Calculated properties

Crystal; Symmetry; Case; Functional; Result
SrIr₂Si₂; I4/mmm; -3% [100] uniaxial strain; r²SCAN+rVV10; density of states within about 0.2 eV of the Fermi level 0.257 states/eV per atom
Sr2HfO4; I4/mmm; at 15 GPa; DFT-r2SCAN; volume 13.9 Å³/atom